## Tl2SnF2Cl4 [No. 12], In at the Tl position, 1 in 8
HSE06 results
calculated max. energy gap near EF: 3.469 eV
calculated electronic gap between occupied and empty levels: 3.469 eV

## Sc3Ni2Ga [P4/mmm]
LDA results
mean density of states in a window of roughly ±0.2 eV centred on EF: 0.677 states/eV per atom

## CdZnS2 [I-42d], (110) surface, 6.0 Å film
HSE06 results
calculated minimum direct band gap: 3.083 eV

## Ti3VMoC5 [No. 8]
HSEsol results
volume per atom: 9.5 A^3/atom

## Cd4Zn2S3Te3 [No. 8]
Stillinger-Weber (force field) results
incompressibility: 58 GPa

## ordered HfTa0.5Nb0.5Ge [No. 71], (0 0 1) surface, 14.7 Å film
r2SCAN+SOC results
remark: doubtful: it includes the strain energy of another functional's geometry
surface energy γ: 1.88 J/m2

## HfPo [No. 194], (11-20) surface, 3.7 Å film
PBEsol results
mean density of states in a window of roughly ±0.4 eV centred on EF: 1.467 states/eV per atom

## CsYZnTe3 [No. 63], Ca at the Y position, 1 in 6
HSE06 results
calculated max. energy gap near EF: 2.108 eV
calculated electronic gap between occupied and empty levels: 0.000 eV

## V15SiAl8C8 [P3m1]
optB88-vdW results
mean density of states in a window of roughly ±0.4 eV centred on EF: 0.562 states/eV per atom

## TiTaNb2N4 [No. 99], (1 1 0) surface, 10.8 Å film
r2SCAN+D3(BJ)-ATM results
surface energy γ: 1.67 J/m2

## Ta3Nb8 [No. 12], neutral Nb-site vacancy (next to 7 Nb and 1 Ta), 33-atom cell
rev-vdW-DF2 results
mean density of states in a window of roughly ±0.4 eV centred on EF: 1.342 states/eV per atom

## AuCoF6, atomically thin sheet
HSE06 results
IP: 10.36 eV